pristine GaAs (110) facet, surface Ga atom (bonded to 3 As, and to F of the adsorbate; 0.2 Å below the adsorbate-free surface's top heavy atom) beside reacted F2 (split into F (on As) and F (on Ga)), surface coverage 0.74 nm⁻² / r2SCAN+rVV10 (remark: other products may be lower) / smallest bond length d(Ga–As): 2.42 Å / distance from Ga to its farthest bonded As neighbor: 2.56 Å / d(Ga–F_ads): 1.77 Å